Computed values

Formula & Space group & Case & Functional & Result \\
\hline
triclinic C$_{20}$H$_{24}$N$_{4}$O$_{8}$ & P$\bar{1}$, No. 2 & - & HSE06 & calculated band gap E$_{g}$ 2.7 eV \\
tetragonal BiCaSr$_{2}$N & P4/mmm, No. 123 & - & r2SCAN+rVV10 & bulk modulus 53 GPa \\
tetragonal Bi$_{16}$O$_{25}$ & I$\bar{4}$2m, No. 121 & - & r²SCAN & average volume per atom 17 A^3/atom \\
Rb2K2V2O7 & C2/m & - & r²SCAN & m$_{e}$* (DOS) 5.4 m_0; effective density of states in the conduction band at 300 K 3.2e+20 cm⁻³; energy offset of the second conduction band from the first 0.01 eV; hole eff. mass 6.7 m_0; density-of-states mass m$_{d}$* for holes 5.1 m_0; effective density of states for holes at T = 300 K 2.9e+20 cm⁻³ \\
triclinic CuLi$_{6}$B$_{4}$O$_{10}$ & P1, No. 1 & - & r²SCAN & m$_{e}$* (DOS) 12 m_0; effective density of states in the conduction band at 300 K 1.1e+21 cm⁻³; energy offset of the next same-spin conduction band 2.78 eV; energy of the opposite-spin conduction band minimum above the CBM 2.78 eV; hole eff. mass 12 m_0; density-of-states mass m$_{d}$* for holes 14 m_0 \\
monoclinic IrPdO$_{4}$ & P2/m, No. 10 & iridium-193 Mössbauer spectra & r²SCAN & δ(Ir) relative to metallic Ir -0.39 mm/s \\
rhombohedral Sn$_{2}$EuI$_{6}$ & R$\bar{3}$m, No. 166 & - & r2SCAN+rVV10 & average volume per atom 42 A^3/atom \\
cubic TaLiF$_{6}$ & Fm$\bar{3}$m, No. 225 & - & r²SCAN & average Bader charge of Li 0.93 e; average Bader charge of Ta 3.31 e; average Bader charge of F -0.71 e \\
Na2LaBiSe4 & P2/m & - & r2SCAN+rVV10 & V$_{zz}$(La) 2.69 ×10²¹ V/m²; asymmetry parameter of the electric field gradient at La 0.09; absolute value of the nuclear quadrupole coupling constant of lanthanum 13.4 MHz; max. NQR freq. (La) 2.87 MHz; V$_{zz}$(Bi) 2.89 ×10²¹ V/m²; asymmetry parameter of the electric field gradient at Bi 0.61 \\
monoclinic Fe$_{4}$O$_{3}$F$_{5}$ & Cm, No. 8 & - & r2SCAN+U & μ$_{0M}$ 0.086 T \\
cubic Mg$_{6}$Sr$_{4}$F$_{19}$ & I23, No. 197 & - & r²SCAN & magnetic moment 0.0 μB/atom \\
orthorhombic ZnPd$_{14}$Mn & Amm2, No. 38 & - & r²SCAN & site-projected magnetic moment of Mn 4.17 μ_B \\